Computed values

compound & symmetry & case & functional & remark & result \\
\hline
Sc5AgAu4 & P4/mmm & - & PET-OMat-S (machine-learned potential) & - & Hill-averaged shear modulus G$_{H}$ 24.78 GPa; Young's modulus (Voigt–Reuss–Hill average) 68.39 GPa; stiffness matrix element C11 109.3 GPa; stiffness matrix element C12 88.35 GPa; stiffness matrix element C13 87.74 GPa; stiffness matrix element C33 108.7 GPa \\
Sn$_{3}$BaO$_{4}$ & P-62c, no. 190 & - & MACE-MPA-0 (machine-learned potential) & - & Hill-averaged shear modulus G$_{H}$ 18.64 GPa; Young's modulus (Voigt–Reuss–Hill average) 48.44 GPa; stiffness matrix element C11 51.61 GPa; stiffness matrix element C12 34.76 GPa; stiffness matrix element C13 22.00 GPa; stiffness matrix element C33 111.2 GPa \\
CdC2N2S2 & C2/c & - & PET-OMAD-S (machine-learned potential) & - & Hill-averaged shear modulus G$_{H}$ 5.47 GPa; Young's modulus (Voigt–Reuss–Hill average) 13.85 GPa; polycrystalline Poisson's ratio ν (Hill average) 0.267; polycrystalline longitudinal sound velocity 2.441 km s⁻¹; transverse wave speed c$_{T}$ in a polycrystalline solid 1.377 km s⁻¹; elastic-constant Debye temperature T$_{D}$ 171.5 K \\
CaK$_{2}$H$_{4}$ & I4/mmm, no. 139 & - & SevenNet-0 (machine-learned potential) & - & Hill-averaged shear modulus G$_{H}$ 13.45 GPa; Young's modulus (Voigt–Reuss–Hill average) 33.04 GPa; stiffness matrix element C11 53.81 GPa; stiffness matrix element C12 9.19 GPa; stiffness matrix element C13 8.61 GPa; stiffness matrix element C33 29.21 GPa \\
RuScC$_{2}$ & P4/nmm, no. 129 & - & PET-OMat-S (machine-learned potential) & - & Hill-averaged shear modulus G$_{H}$ 61.56 GPa; Young's modulus (Voigt–Reuss–Hill average) 167.5 GPa; stiffness matrix element C11 291.8 GPa; stiffness matrix element C12 130.3 GPa; stiffness matrix element C13 145.4 GPa; stiffness matrix element C33 403.4 GPa \\
Ni$_{3}$Mo & Pmmm, no. 47 & - & PET-OMat-S (machine-learned potential) & - & Hill-averaged shear modulus G$_{H}$ 93.93 GPa; Young's modulus (Voigt–Reuss–Hill average) 245.8 GPa; relative energy vs. the Pmmn polymorph 80.93 meV per atom; polycrystalline Poisson's ratio ν (Hill average) 0.308; polycrystalline longitudinal sound velocity 5.980 km s⁻¹; transverse wave speed c$_{T}$ in a polycrystalline solid 3.149 km s⁻¹ \\
Sc$_{2}$YSiC & P4/mmm, no. 123 & - & MACE-MPA-0 (machine-learned potential) & - & Hill-averaged shear modulus G$_{H}$ 73.10 GPa; Young's modulus (Voigt–Reuss–Hill average) 175.2 GPa; stiffness matrix element C11 212.1 GPa; stiffness matrix element C12 49.49 GPa; stiffness matrix element C13 39.84 GPa; stiffness matrix element C33 191.6 GPa \\
PtZr$_{3}$ & Cmcm, no. 63 & - & PET-OMat-S (machine-learned potential) & - & Hill-averaged shear modulus G$_{H}$ 33.06 GPa; Young's modulus (Voigt–Reuss–Hill average) 90.44 GPa; polycrystalline Poisson's ratio ν (Hill average) 0.368; polycrystalline longitudinal sound velocity 4.167 km s⁻¹; transverse wave speed c$_{T}$ in a polycrystalline solid 1.906 km s⁻¹; elastic-constant Debye temperature T$_{D}$ 230.4 K \\
InCaI$_{3}$ & R3m, no. 160 & - & r²SCAN & - & Hill-averaged shear modulus G$_{H}$ 6.92 GPa; Young's modulus (Voigt–Reuss–Hill average) 17.83 GPa; stiffness matrix element C11 23.77 GPa; stiffness matrix element C12 9.15 GPa; stiffness matrix element C13 10.21 GPa \\
Ba3NaTa4Ir4 & I4mm & - & PET-MAD-S 1.6 (machine-learned potential) & - & Hill-averaged shear modulus G$_{H}$ 27.23 GPa; Young's modulus (Voigt–Reuss–Hill average) 69.15 GPa; stiffness matrix element C11 153.5 GPa; stiffness matrix element C12 60.45 GPa; stiffness matrix element C13 21.10 GPa; stiffness matrix element C33 42.85 GPa \\
Al$_{4}$Ni$_{6}$Rh$_{3}$Ag$_{3}$ & Cm, no. 8 & - & MACE-MPA-0 (machine-learned potential) & - & Hill-averaged shear modulus G$_{H}$ 49.75 GPa; Young's modulus (Voigt–Reuss–Hill average) 134.4 GPa; polycrystalline Poisson's ratio ν (Hill average) 0.351; polycrystalline longitudinal sound velocity 5.071 km s⁻¹; transverse wave speed c$_{T}$ in a polycrystalline solid 2.429 km s⁻¹; elastic-constant Debye temperature T$_{D}$ 342.0 K \\
Ag$_{2}$ScO$_{4}$ & I4$_{1}$/a, no. 88 & - & MACE-MPA-0 (machine-learned potential) & - & Hill-averaged shear modulus G$_{H}$ 49.65 GPa; Young's modulus (Voigt–Reuss–Hill average) 133.5 GPa; stiffness matrix element C11 233.3 GPa; stiffness matrix element C12 114.5 GPa; stiffness matrix element C13 88.91 GPa; stiffness matrix element C33 234.5 GPa \\
Fe$_{2}$NbMn$_{3}$ & P4/mmm, no. 123 & - & SevenNet-0 (machine-learned potential) & doubtful: it relaxed to a cell whose proportions differ from the given one's by over 8% & Hill-averaged shear modulus G$_{H}$ 66.03 GPa; Young's modulus (Voigt–Reuss–Hill average) 179.2 GPa; stiffness matrix element C11 269.7 GPa; stiffness matrix element C12 181.2 GPa; stiffness matrix element C13 182.7 GPa; stiffness matrix element C33 247.1 GPa \\
GaCoInF$_{6}$ & C2, no. 5 & - & r²SCAN & - & Hill-averaged shear modulus G$_{H}$ 9.47 GPa; Young's modulus (Voigt–Reuss–Hill average) 26.38 GPa; polycrystalline Poisson's ratio ν (Hill average) 0.393; polycrystalline longitudinal sound velocity 3.599 km s⁻¹; transverse wave speed c$_{T}$ in a polycrystalline solid 1.513 km s⁻¹; elastic-constant Debye temperature T$_{D}$ 202.4 K \\
Ni$_{3}$CoFe & Cmcm, no. 63 & - & EAM (force field) & - & Hill-averaged shear modulus G$_{H}$ 68.16 GPa; Young's modulus (Voigt–Reuss–Hill average) 179.7 GPa; polycrystalline Poisson's ratio ν (Hill average) 0.318; polycrystalline longitudinal sound velocity 5.414 km s⁻¹; transverse wave speed c$_{T}$ in a polycrystalline solid 2.798 km s⁻¹; elastic-constant Debye temperature T$_{D}$ 418.1 K \\
In$_{3}$P$_{2}$As & Immm, no. 71 & - & GFN1-xTB (tight binding) & - & Hill-averaged shear modulus G$_{H}$ 44.61 GPa; Young's modulus (Voigt–Reuss–Hill average) 116.1 GPa; polycrystalline Poisson's ratio ν (Hill average) 0.301; polycrystalline longitudinal sound velocity 4.817 km s⁻¹; transverse wave speed c$_{T}$ in a polycrystalline solid 2.570 km s⁻¹; elastic-constant Debye temperature T$_{D}$ 316.4 K \\
Ag2AlGaTe4 & Pc & - & PET-OMat-S (machine-learned potential) & - & Hill-averaged shear modulus G$_{H}$ 16.02 GPa; Young's modulus (Voigt–Reuss–Hill average) 42.54 GPa; polycrystalline Poisson's ratio ν (Hill average) 0.328; polycrystalline longitudinal sound velocity 3.400 km s⁻¹; transverse wave speed c$_{T}$ in a polycrystalline solid 1.721 km s⁻¹; elastic-constant Debye temperature T$_{D}$ 181.7 K \\
YLiI$_{4}$ & C2/m, no. 12 & - & PET-OMat-S+D3(BJ) (machine-learned potential) & - & Hill-averaged shear modulus G$_{H}$ 7.85 GPa; Young's modulus (Voigt–Reuss–Hill average) 19.69 GPa; highest Γ-point phonon frequency of the simulation cell 318.7 cm⁻¹; energy relative to the ordered P2/m structure 39.03 meV per atom; polycrystalline Poisson's ratio ν (Hill average) 0.253 \\
elpasolite InKCs$_{2}$F$_{6}$ & Fm-3m, no. 225 & - & r²SCAN & - & Hill-averaged shear modulus G$_{H}$ 18.28 GPa; Young's modulus (Voigt–Reuss–Hill average) 47.20 GPa; stiffness matrix element C11 77.99 GPa; stiffness matrix element C12 17.36 GPa; stiffness matrix element C44 12.87 GPa \\
Co$_{2}$Mn$_{2}$Y & I4/mmm, no. 139 & - & MACE-MPA-0 (machine-learned potential) & not the ground state & Hill-averaged shear modulus G$_{H}$ 42.23 GPa; Young's modulus (Voigt–Reuss–Hill average) 107.6 GPa; stiffness matrix element C11 118.3 GPa; stiffness matrix element C12 54.29 GPa; stiffness matrix element C13 64.44 GPa; stiffness matrix element C33 112.8 GPa \\
Zn$_{4}$ScHf & P6$_{3}$mc, no. 186 & - & PET-OMAD-S (machine-learned potential) & - & Hill-averaged shear modulus G$_{H}$ 52.01 GPa; Young's modulus (Voigt–Reuss–Hill average) 132.5 GPa; stiffness matrix element C11 170.6 GPa; stiffness matrix element C12 60.38 GPa; stiffness matrix element C13 62.76 GPa; stiffness matrix element C33 165.8 GPa \\
Mn$_{4}$Cr$_{3}$ & I4/mmm, no. 139 & - & PET-OMat-S (machine-learned potential) & - & Hill-averaged shear modulus G$_{H}$ 97.01 GPa; Young's modulus (Voigt–Reuss–Hill average) 228.3 GPa; stiffness matrix element C11 231.2 GPa; stiffness matrix element C12 59.14 GPa; stiffness matrix element C13 61.50 GPa; stiffness matrix element C33 231.7 GPa \\
ordered Cu$_{2}$Cd$_{0.5}$Hg$_{0.5}$I$_{4}$ & Amm2, no. 38 & - & PET-OMat-S (machine-learned potential) & - & Hill-averaged shear modulus G$_{H}$ 8.70 GPa; Young's modulus (Voigt–Reuss–Hill average) 22.31 GPa; polycrystalline Poisson's ratio ν (Hill average) 0.282; polycrystalline longitudinal sound velocity 2.291 km s⁻¹; transverse wave speed c$_{T}$ in a polycrystalline solid 1.262 km s⁻¹; elastic-constant Debye temperature T$_{D}$ 128.8 K \\
Co$_{2}$Mg$_{2}$Si & P4/mbm, no. 127 & - & SevenNet-l3i5 (machine-learned potential) & - & Hill-averaged shear modulus G$_{H}$ 33.23 GPa; Young's modulus (Voigt–Reuss–Hill average) 90.09 GPa; stiffness matrix element C11 153.4 GPa; stiffness matrix element C12 121.4 GPa; stiffness matrix element C13 59.18 GPa; stiffness matrix element C33 158.2 GPa \\
Sc$_{5}$Sb$_{4}$S & I4/m, no. 87 & - & PET-OMat-S (machine-learned potential) & - & Hill-averaged shear modulus G$_{H}$ 37.40 GPa; Young's modulus (Voigt–Reuss–Hill average) 94.91 GPa; stiffness matrix element C11 143.9 GPa; stiffness matrix element C12 41.86 GPa; stiffness matrix element C13 22.45 GPa; stiffness matrix element C33 154.7 GPa \\
SnCr$_{3}$ & Pm-3n, no. 223 & - & PET-OMat-S (machine-learned potential) & - & Hill-averaged shear modulus G$_{H}$ 81.00 GPa; Young's modulus (Voigt–Reuss–Hill average) 215.3 GPa; stiffness matrix element C11 341.2 GPa; stiffness matrix element C12 144.9 GPa; stiffness matrix element C44 71.23 GPa; polycrystalline Poisson's ratio ν (Hill average) 0.329 \\
BaNiGe2 & Cmcm & - & SevenNet-l3i5 (machine-learned potential) & - & Hill-averaged shear modulus G$_{H}$ 19.14 GPa; Young's modulus (Voigt–Reuss–Hill average) 51.66 GPa; polycrystalline Poisson's ratio ν (Hill average) 0.350; polycrystalline longitudinal sound velocity 3.597 km s⁻¹; transverse wave speed c$_{T}$ in a polycrystalline solid 1.730 km s⁻¹; elastic-constant Debye temperature T$_{D}$ 206.2 K \\
WV$_{4}$ & R-3m, no. 166 & - & PET-OMat-S (machine-learned potential) & - & Hill-averaged shear modulus G$_{H}$ 30.75 GPa; Young's modulus (Voigt–Reuss–Hill average) 87.51 GPa; stiffness matrix element C11 229.3 GPa; stiffness matrix element C12 164.5 GPa; stiffness matrix element C13 174.3 GPa; stiffness matrix element C33 216.2 GPa \\
GaCuSeTe & R3m, no. 160 & - & PET-OMat-S (machine-learned potential) & - & Hill-averaged shear modulus G$_{H}$ 15.24 GPa; Young's modulus (Voigt–Reuss–Hill average) 41.51 GPa; stiffness matrix element C11 74.04 GPa; stiffness matrix element C12 51.10 GPa; stiffness matrix element C13 29.90 GPa; stiffness matrix element C33 82.08 GPa \\
In4AlP3Sb2 & Imm2 & on the lattice of In4AlAs3Sb2 & r²SCAN & - & Hill-averaged shear modulus G$_{H}$ 29.27 GPa; Young's modulus (Voigt–Reuss–Hill average) 71.94 GPa; polycrystalline Poisson's ratio ν (Hill average) 0.229; polycrystalline longitudinal sound velocity 4.265 km s⁻¹; transverse wave speed c$_{T}$ in a polycrystalline solid 2.529 km s⁻¹ \\
MgZr6Al & Cmmm & Cmmm order & PET-OMAD-S (machine-learned potential) & - & Hill-averaged shear modulus G$_{H}$ 37.16 GPa; Young's modulus (Voigt–Reuss–Hill average) 97.06 GPa; highest Γ-point phonon frequency of the simulation cell 285.8 cm⁻¹; energy relative to the ordered P4/mmm structure -0.964 meV per atom; polycrystalline Poisson's ratio ν (Hill average) 0.306; polycrystalline longitudinal sound velocity 4.729 km s⁻¹ \\
In$_{2}$Pd$_{4}$LaMg & R-3m, no. 166 & - & MACE-MPA-0 (machine-learned potential) & - & Hill-averaged shear modulus G$_{H}$ 24.29 GPa; Young's modulus (Voigt–Reuss–Hill average) 65.86 GPa; stiffness matrix element C11 133.7 GPa; stiffness matrix element C12 74.77 GPa; stiffness matrix element C13 55.40 GPa; stiffness matrix element C33 80.69 GPa \\